First-principles data

Within r2SCAN, orthorhombic Na₂Ga₂GeS₆ in Fdd2 is found to have a theoretical density of 2.86 g/cc, an energy relative to competing phases of -28 meV per atom and a cohesive energy of the solid of 3.63 eV/atom. Experimentally, it has a density of 2.918 g/cm³ (orthorhombic, from X-ray cell). Within r2SCAN, trigonal SrMg₂Bi₂ in P3̄m1 is found to have a theoretical density of 5.73 g/cc, an energy relative to competing phases of -107 meV per atom and a cohesive energy of the solid of 2.72 eV/atom. tetragonal BaLaNb₂O₆ in P4/mmm was studied in PBEsol, where its theoretical density equals 6.98 g/cc, its energy relative to competing phases equals 110 meV per atom and its density of states at the Fermi level equals 0.35 per eV per atom. Within r2SCAN, tetragonal Cd₄OF₆ in P4₂/nmc is found to have a theoretical density of 6.31 g/cc, an energy relative to competing phases of -4 meV per atom and a cohesive energy of the solid of 3.40 eV/atom. Within r2SCAN, monoclinic Lu₂Mo₄O₁₅ in P2₁/c is found to have a theoretical density of 5.00 g/cc, an energy relative to competing phases of -2 meV per atom and a cohesive energy of the solid of 6.10 eV/atom. Within r2SCAN+rVV10, monoclinic SiTe₂ in C2/c is found to have a theoretical density of 4.79 g/cc, an energy relative to competing phases of 60 meV per atom and a cohesive energy of the solid of 3.30 eV/atom. In the lab, SiTe2 (phase not stated) shows a density of 4.39 g/cm³. Within optB86b-vdW, orthorhombic La(CN₂)F in Cmcm is found to have a theoretical density of 5.00 g/cc and an energy relative to competing phases of -28 meV per atom. monoclinic BaSrCe₂O₆ in P2₁/m was studied in r2SCAN, where its theoretical density equals 6.02 g/cc, its energy relative to competing phases equals 21 meV per atom and its cohesive energy of the solid equals 6.30 eV/atom. Within r2SCAN, LiSr2Tl3 in Cm is found to have a theoretical density of 7.32 g/cc, an energy relative to competing phases of 17 meV per atom, a cohesive energy of the solid of 2.33 eV/atom and a density of states at the Fermi level of 0.54 per eV per atom. Within r2SCAN+rVV10, tetragonal Ba₄Se₃Br in I4/mmm is found to have a theoretical density of 5.05 g/cc, an energy relative to competing phases of 6 meV per atom, a cohesive energy of the solid of 4.60 eV/atom and a density of states at the Fermi level of 0.27 per eV per atom. Cu2MgGeSe4 in I-42m was studied in r2SCAN+rVV10, where its theoretical density equals 5.02 g/cc, its energy relative to competing phases equals 24 meV per atom and its cohesive energy of the solid equals 3.68 eV/atom. Within r2SCAN, Bi24O33(AsO4)2 in P222 is found to have a theoretical density of 8.88 g/cc, an energy relative to competing phases of 3 meV per atom and a cohesive energy of the solid of 3.97 eV/atom. L12 VPd₃ was studied in r2SCAN, where its theoretical density equals 10.55 g/cc, its energy relative to competing phases equals -6 meV per atom, its cohesive energy of the solid equals 4.52 eV/atom and its density of states at the Fermi level equals 0.86 per eV per atom. Within r2SCAN+U, FeVO₄-I is found to have a theoretical density of 3.64 g/cc and an energy relative to competing phases of 0 meV per atom. Measurements on FeVO4 (P-1) find a density of 3.68 g/cm³. cubic perovskite AgTaO₃ was studied in r2SCAN, where its theoretical density equals 9.02 g/cc, its energy relative to competing phases equals 17 meV per atom and its cohesive energy of the solid equals 6.08 eV/atom. Experimentally, AgTaO3 (perovskite type) has a density of 9.244 g/cm³ (X-ray cell volume). orthorhombic SrNiAs₂ in Cmcm was studied in r2SCAN, where its theoretical density equals 6.16 g/cc, its energy relative to competing phases equals -2 meV per atom, its cohesive energy of the solid equals 3.85 eV/atom and its density of states at the Fermi level equals 0.33 per eV per atom.